| formula | symmetry | case | theory | remark | result |
|---|---|---|---|---|---|
| YAl2N3 | P3m1 | - | PET-OMat-S (machine-learned potential) | - | volume 13.0 Å³ per atom |
| VLi8O6 | No. 148 | - | LDA | - | energy of formation -2.32 eV per atom |
| AuCuBr2 | P3m1 | - | PBE | without LO-TO splitting | top optical phonon 178 cm⁻¹ |
| Pb5C4Ge | R3m | at 6 GPa | TPSS | - | density of states within about 0.2 eV of the Fermi level 0.192 states/eV per atom |
| Ga2Al2N3Sb | Pm | - | PBEsol+D3 | - | density of states within about 0.2 eV of the Fermi level 0.163 states/eV per atom |
| ZrTiSe4 | P-3m1 | on the lattice of ZrTiS4 | PBE+D3(BJ) | - | density of states within about 0.2 eV of the Fermi level 0.256 states/eV per atom; shear modulus (Hill average) 45.42 GPa; Young's modulus (Hill average) 113.9 GPa; elastic constant C11 140.6 GPa; elastic constant C12 37.40 GPa; elastic constant C13 47.13 GPa |
| La4B2N5 | C2/m | +1.6% uniaxial strain along [100] | CHGNet 0.3.0 (machine-learned potential) | - | energy relative to the unstrained cell 0.694 meV/atom; uniaxial stress, positive in tension 0.946 GPa |
| VFeSr2O6 | No. 123 | - | PBE | - | net moment 0.30 μB per atom |